DFT results

Crystal & Symmetry & Case & Theory & Result \\
\hline
CoIrCl₆ & C2, No. 5 & 2D sheet, layer count 2 & LDA & electron affinity (EA) 5.59 eV \\
Cs₂Y₂Hg₂Se₃S₃ & Cm, No. 8 & - & r2SCAN & Se–neighbour distance averaged over the 3 closest atoms 2.805 Å; S–neighbour distance averaged over the 3 closest atoms 2.692 Å \\